Simulation summary

Calculations on Al3TcZr2 (P63/mmc, hexagonal) with r2SCAN yield a volume per atom of 17.4 Å³ per atom.
Calculations on Cl3F2HP2 (P1, triclinic) with r2SCAN+D4 yield a volume per atom of 22.5 Å³ per atom.